Computed values

| Crystal | Case | Method | Remark | Shortest bond from adsorbate C to surface Ti [Å] |
|---|---|---|---|---|
| CH₂ on the TiN(111) surface passivated by a complete layer of NH where the next N layer would be | non-dissociative adsorption, θ = 1.08 nm⁻² | rev-vdW-DF2 | an idealized termination; at best metastable, as a reacted form is lower in r2SCAN+rVV10 | 2.16 |